At the RPBE + transition-state theory with a kT/h prefactor level, a Si dangling bond (backed by three Si, a centre of the Pb family) near the interface of SiO2 on Si(001) (0.9 Å into the Si from interface 1, total charge 0, reaction: Si-H + H′2 → Si-H′ + HH′) (remark: one path at one site in one model; the same calculation in HSE06 missed its lab check) shows a log10 of the zero-point-corrected forward rate per second (at 125 °C) of -19.1, a log10 of the zero-point-corrected forward rate per second (at 400 °C) of -5.8, a log10 of the zero-point-corrected reverse rate per second (at 125 °C) of -16.7 and a log10 of the zero-point-corrected reverse rate per second (at 400 °C) of -4.3. At the r2SCAN + transition-state theory with a kT/h prefactor level, an O vacancy near the interface of SiO2 on a Si0.75Ge0.25(110) layer strained to the Si lattice (0.1 Å into the Si0.75Ge0.25 from interface 1, total charge 0, reaction: Si-Si + H2 → Si-H + H-Si) (remark: one path at one site in one model; not checked against measurements) shows a log10 of the zero-point-corrected forward rate per second (at 125 °C) of -15.3, a log10 of the zero-point-corrected forward rate per second (at 400 °C) of -3.5, a log10 of the zero-point-corrected reverse rate per second (at 125 °C) of -16.8 and a log10 of the zero-point-corrected reverse rate per second (at 400 °C) of -4.5. At the HSE06 + transition-state theory with a kT/h prefactor level, a C dangling bond (backed by three Si) near the interface of SiO2 on the polar faces of 4H-SiC (0.8 Å into the 4H-SiC from interface 2, the C face, (000-1), of 4H-SiC against SiO2, total charge 0, reaction: C-H + HCl → C-Cl + H2) (remark: one path at one site in one model; the reactants have a lower arrangement; not checked against measurements) shows a log10 of the zero-point-corrected forward rate per second (at 125 °C) of -61.1 and a log10 of the zero-point-corrected forward rate per second (at 400 °C) of -30.6.